compound	symmetry	case	method	remark	result
Ga2Al6N4Sb3As	Cm	+4.5% uniaxial strain along [010], other dimensions held	PET-OMAD-S (machine-learned potential)	-	energy relative to the unstrained cell 14.88 meV/atom; uniaxial stress, positive in tension 5.353 GPa
LaNiO3	R-3c	-1.5% biaxial strain in the (0001) plane	BLYP	-	density of states within about 0.2 eV of the Fermi level 0.331 states/eV per atom
FeNi2Ga	P4/mmm	-	r2SCAN meta-GGA	-	density of states within about 0.2 eV of the Fermi level 0.491 states/eV per atom; mean Fermi velocity 4.030 10⁵ m/s; spin polarisation near the Fermi level -27.57 %; largest spin moment on one atom 2.983 μB
Ca6Pt2Au	P-31m	-	PET-OMat-S (machine-learned potential)	-	lowest optical phonon at the zone centre (negative if imaginary) 41.69 cm⁻¹
Al4As3Sb	R3m	+1% uniaxial strain along [0001]	HSE06 hybrid DFT	-	computed smallest direct gap 1.441 eV; hole mass (harmonic mean over directions) 0.270 m_e; energy relative to the unstrained cell 0.946 meV/atom; uniaxial stress, positive in tension 1.265 GPa
tetragonal perovskite barium zirconium sulfide	-	-	HSE06 hybrid DFT	-	density 4.351 g/cm³; mean distance to the nearest neighbour 2.663 Å; lattice constant a 6.972 Å; lattice constant c 10.20 Å; mean distance from the S site to its 2 nearest neighbours 2.533 Å
tin(IV) fluoride (SnF4)	I-43m	-	HSE06+D3	doubtful: two programs disagree under rev-vdW-DF2	computed band gap 5.14 eV
CsB3S5	P1	-	r²SCAN-L	-	mean electron mass 1.23 electron masses
In2GaAlN4	Imm2	-	PBEsol+D3	-	hole mass (harmonic mean over directions) 0.691 m_e
Lu2SiSe	R-3m	-	MACE-MPA-0 (machine-learned potential)	-	volume 23.0 Å³ per atom
Mg2Ni2Si3	C2/m	-	MACE-MPA-0 (machine-learned potential)	-	bulk modulus 106 GPa
Sc3Zn2In	P4/mmm	-	r2SCAN meta-GGA	-	volume 19.8 Å³ per atom